First-principles data

LiErSn (P6₃mc, hexagonal) by r²SCAN → states at the Fermi level per eV per atom of its element (Er 5d) 0.41, states at the Fermi level per eV per atom of its element (Sn 5s) 0.002, states at the Fermi level per eV per atom of its element (Sn 5p) 0.085